Calculated properties

With r²SCAN, we obtain for V5Mo (space group C2/m) a cell volume per atom of 14 A^3/atom.
Calculations on BaPd$_{4}$Ge$_{4}$ (space group I4/m) with MACE-MPA-0 (machine-learned potential) yield a cell volume per atom of 20 A^3/atom.
Calculations on a (101) film of MnFe$_{2}$Al$_{3}$ (thickness ≈ 8 Å, indexed as {310} in the underlying cubic cell) with optB86b-vdW yield a vacuum work function of 4.3 eV.
With Stillinger-Weber (force field), we obtain for the (10$\bar{1}$0) facet of Zn$_{3}$S$_{2}$Se (space group P31m) (11.5 Å thick film) a surface energy per unit area of 1.1 J/m2.
Calculations on HfZr$_{2}$TiSi$_{8}$ (space group Amm2) with rMS-RPBEl yield a near-Fermi-level density of states (DOS, window half-width ≈ 0.4 eV) of 0.265 states/eV per atom.
Calculations on a neutral Hf vacancy defect (next to 12 Al, 1 Hf and 3 W) in Hf$_{3}$WAl$_{8}$ (space group Cm) (pure-element reservoirs, 36-atom supercell) with SOGGA (remark: doubtful: it includes the strain energy of another functional's geometry) yield a defect formation energy of 2.9 eV.
Calculations on the neutral Al self-interstitial in Ag$_{2}$Al (space group P$\bar{6}$2m) (Al-rich environment, 27 atoms per supercell) with PBEsol yield a defect formation energy of 3.3 eV.
With BLYP, we obtain for the (001) facet of Mg$_{2}$IrZn$_{2}$ (space group C2/c) (13.2 Å thick film) (remark: doubtful: it includes the strain energy of another functional's geometry) a surface energy per unit area of 1.0 J/m2.
With N12, we obtain for Sb$_{8}$Se$_{5}$STe$_{6}$ (space group Cm) (remark: doubtful: it includes the strain energy of another functional's geometry) an energy of mixing ΔE$_{mix}$ (reference states: Sb$_{4}$Se$_{3}$Te$_{3}$ and Sb$_{4}$S$_{3}$Te$_{3}$, both in space group R3m) of -1.077 meV atom⁻¹.
Calculations on a neutral Pt antisite on the Si site in ScPt$_{5}$Si (space group P4/mmm) (supercell of 28 atoms) with r²SCAN yield a mean outward displacement of first-shell atoms from the defect site of 0.102 Å and a largest displacement of a host atom of 0.107 Å.
Calculations on a neutral Pd vacancy defect in Pd$_{2}$InO$_{4}$ (space group I4$_{1}$/a) (supercell of 28 atoms) with r²SCAN yield a mean outward displacement of first-shell atoms from the defect site of 0.116 Å and a largest displacement of a host atom of 0.184 Å.
With HSE06+D3(BJ), we obtain for As substituting for Te (site 1 of 4) in HfZr2Se2Te4 (space group P1) (1 in 16) a near-Fermi-level density of states (DOS, window half-width ≈ 0.4 eV) of 0.125 states/eV per atom.
With LDA, we obtain for Zn$_{2}$Sn$_{2}$PBi$_{2}$Sb (space group P1) (remark: doubtful: it includes the strain energy of another functional's geometry) an energy of mixing ΔE$_{mix}$ (reference states: Zn$_{2}$Sn$_{2}$PSb$_{3}$ and Zn$_{2}$Sn$_{2}$PBi$_{3}$, both in space group C2) of -0.639 meV atom⁻¹.
With HSE06, we obtain for Zr4PdAu (space group P4/mmm) a near-Fermi-level density of states (DOS, window half-width ≈ 0.4 eV) of 0.463 states/eV per atom.
With TM, we obtain for BaFeSi$_{3}$ (space group I4mm) a near-Fermi-level density of states (DOS, window half-width ≈ 0.4 eV) of 0.836 states/eV per atom.
With rMS-RPBEl, we obtain for a (001) film of lithium ytterbium oxide (LiYbO$_{2}$) (≈7 Å thick, Yb → Y substitution at the outermost Yb sites) (remark: 4f levels left out) an EA of 1.1 eV.
Calculations on HfZrIrW$_{3}$ (space group R3m) with MACE-MPA-0 (machine-learned potential) yield a ΔE$_{f}$ of -0.3 eV per atom.
With rMS-RPBEl, we obtain for Ge on the Ti site in c-titanium disulfide (substituted fraction x = 1/16) a calculated energy separation between the highest filled and lowest empty states of 0.000 eV.
Calculations on a neutral Pd antisite on the Ti site in Ti$_{2}$MoPd (space group Fm$\bar{3}$m) (pure-element reservoirs, 32-atom supercell) with PET-OMAD-S (machine-learned potential) yield a defect formation energy of 0.9 eV.
With HSE12, we obtain for the (100) surface of Ir3RhAl4 (space group I4/mmm) (8.4 Å film) a vacuum work function of 5.2 eV.
With r²SCAN, we obtain for the (101) facet of CoCuSn$_{4}$ (space group P4/mmm) (10.8 Å thick film) a near-Fermi-level density of states (DOS, window half-width ≈ 0.2 eV) of 0.465 states/eV per atom.
With PBEsol, we obtain for Si on the Te site in zinc blende cadmium telluride (with 6.25% silicon) a calculated maximum bandgap in the neighbourhood of the Fermi energy of 0.517 eV and a calculated energy separation between the highest filled and lowest empty states of 0.000 eV. As measured, undoped CdTe (sphalerite, F-43m) has a band gap of 1.5 eV (at Γ).
With PET-MAD-S 1.6 (machine-learned potential), we obtain for VWGe$_{4}$ (space group C2/m) a cell volume per atom of 15 A^3/atom.
Calculations on the (010) surface of SrCuCo2F8 (space group Cmmm) (10.8 Å film) with r²SCAN yield an ionisation energy of 5.7 eV.